DFT results

Calculations on an In atom (with a share of the trapped electrons; neighbours O at 2.11, 2.14, 2.32 and 2.47 Å; nearest metal Ga at 2.64 Å; 1.71 Å from the defect) at an O vacancy (charge 0; the missing O was bonded to 1 In and 2 Ga; nearest metals Ga at 1.6 Å, In at 1.7 Å, Ga at 2.5 Å, Zn at 3.0 Å and Ga at 3.5 Å) in low-density a-InGaZnO4 (ρ = 5.53 g/cm³) with r2SCAN ΔSCF (remark: not checked against measurements; a learned potential made the glass) yield a core-level In 3d binding-energy shift (relative to its element's mean in the defect-free film) of -0.16 eV.